gas-phase ion-pair formation e⁻ + RuMe3 → RuMe2⁺ + CH3⁻ + e⁻; CCSD(T)//ωB97X-D3(BJ) (remark: not checked against measurements); thermodynamic threshold (T = 0 K): 9.75 eV
the gas-phase dissociative electron attachment e⁻ + SiH2(NsBu2) → SiH2 + NsBu2⁻; B2GP-PLYP-D3(BJ)//ωB97X-D3(BJ) (remark: not checked against measurements); thermodynamic threshold (T = 0 K): 2.15 eV
Br⁺ fragment ion production via e⁻ + SiClBr2I → SiClBrI + Br⁺ + 2e⁻ in the gas phase; r2SCAN-D4//ωB97X-D3(BJ) (remark: not checked against measurements); thermodynamic threshold (T = 0 K): 15.45 eV
the gas-phase dissociative ionization e⁻ + GaMe(NMe3) → Ga(NMe3) + CH3⁺ + 2 e⁻; B2GP-PLYP-D3(BJ)//ωB97X-D3(BJ) (remark: not checked against measurements); thermodynamic threshold (T = 0 K): 12.36 eV
the gas-phase ion-pair formation e⁻ + InF3(CO) → InF3⁻ + CO⁺ + e⁻; PBE0-D3(BJ)//ωB97X-D3(BJ) (remark: not checked against measurements); thermodynamic threshold (T = 0 K): 11.97 eV
gas-phase dissociative ionization e⁻ + SnMeCl3 → SnMeCl2 + Cl⁺ + 2 e⁻; r2SCAN-D4//ωB97X-D3(BJ) (remark: not checked against measurements); thermodynamic threshold (T = 0 K): 16.73 eV
the gas-phase ion-pair formation e⁻ + SiHF2I → SiHFI⁺ + F⁻ + e⁻; ωB97M-V//ωB97X-D3(BJ) (remark: not checked against measurements); thermodynamic threshold (T = 0 K): 11.00 eV
gas-phase DEA pathway from Si(NCO)3 to the fragment anion NCO⁻ and its neutral counterpart Si(NCO)2; ωB97M-V//ωB97X-D3(BJ) (remark: not checked against measurements); thermodynamic threshold (T = 0 K): -0.39 eV
gas-phase dissociative ionization e⁻ + MoCpBr2 → MoBr2⁺ + Cp + 2 e⁻; r2SCAN-D4//ωB97X-D3(BJ) (remark: not checked against measurements); thermodynamic threshold (T = 0 K): 12.01 eV
O⁻ formation from gaseous RuO2Br2 by electron-induced ion-pair dissociation, leaving RuOBr2⁺; B2GP-PLYP-D3(BJ)//ωB97X-D3(BJ) (remark: not checked against measurements; spin-contaminated); thermodynamic threshold (T = 0 K): 12.33 eV
gas-phase ion-pair formation e⁻ + AlMe2Ph → AlMePh⁺ + CH3⁻ + e⁻; ωB97M-V//ωB97X-D3(BJ) (remark: not checked against measurements); thermodynamic threshold (T = 0 K): 9.57 eV
the gas-phase dissociative electron attachment e⁻ + Mo(NH2)3 → Mo(NH2)2⁻ + NH2; r2SCAN-D4//ωB97X-D3(BJ) (remark: not checked against measurements); thermodynamic threshold (T = 0 K): 3.20 eV
the gas-phase dissociative electron attachment e⁻ + BMe2(NEt2) → BMe2⁻ + NEt2; PBE0-D3(BJ)//ωB97X-D3(BJ) (remark: not checked against measurements); thermodynamic threshold (T = 0 K): 5.17 eV
gas-phase dissociative ionization e⁻ + Si(allyl)H3 → SiH3⁺ + allyl + 2 e⁻; PBE0-D3(BJ)//ωB97X-D3(BJ) (remark: not checked against measurements); thermodynamic threshold (T = 0 K): 11.10 eV
gas-phase dissociative electron attachment e⁻ + ZrCl(OMe)3 → Zr(OMe)3⁻ + Cl; r2SCAN-D4//ωB97X-D3(BJ) (remark: not checked against measurements); thermodynamic threshold (T = 0 K): 5.00 eV
reaction Mo(CF3)Cl5(g) + e⁻ → MoCl5⁻(g) + CF3(g); ωB97M-V//ωB97X-D3(BJ) (remark: not checked against measurements); thermodynamic threshold (T = 0 K): -4.12 eV
gas-phase DEA pathway from Fe(CO)(NO)2 to the fragment anion NO⁻ and its neutral counterpart Fe(CO)(NO); B2GP-PLYP-D3(BJ)//ωB97X-D3(BJ) (remark: not checked against measurements); thermodynamic threshold (T = 0 K): 1.76 eV
the gas-phase dissociative electron attachment e⁻ + SiMeCl → SiMe + Cl⁻; PBE0-D3(BJ)//ωB97X-D3(BJ) (remark: not checked against measurements); thermodynamic threshold (T = 0 K): 0.97 eV
gas-phase dissociative electron attachment e⁻ + AlMe2(OH) → AlMe2⁻ + OH; PBE0-D3(BJ)//ωB97X-D3(BJ) (remark: not checked against measurements); thermodynamic threshold (T = 0 K): 4.59 eV
the gas-phase dissociative electron attachment e⁻ + TaCl2I → TaClI + Cl⁻; PBE0-D3(BJ)//ωB97X-D3(BJ) (remark: not checked against measurements; a ground state's spin is unsure); thermodynamic threshold (T = 0 K): 1.27 eV
e + WF2(NH2) → F + WF(NH2)+ + 2e (dissociative ionization, gas phase); B2GP-PLYP-D3(BJ)//ωB97X-D3(BJ) (remark: not checked against measurements; a ground state's spin is unsure); thermodynamic threshold (T = 0 K): 13.24 eV
gas-phase dissociative ionization e⁻ + SiMe2(OMe)2 → SiMe(OMe)2⁺ + CH3 + 2 e⁻; B2GP-PLYP-D3(BJ)//ωB97X-D3(BJ) (remark: not checked against measurements); thermodynamic threshold (T = 0 K): 9.84 eV
H⁻ formation from gaseous RuH(PF3)2 by electron-induced ion-pair dissociation, leaving Ru(PF3)2⁺; B2GP-PLYP-D3(BJ)//ωB97X-D3(BJ) (remark: not checked against measurements); thermodynamic threshold (T = 0 K): 9.52 eV
gas-phase dissociative electron attachment e⁻ + CoCp(C2H4)2 → Co(C2H4)2⁻ + Cp; r2SCAN-D4//ωB97X-D3(BJ) (remark: not checked against measurements; the double hybrid and the other functionals disagree); thermodynamic threshold (T = 0 K): 2.60 eV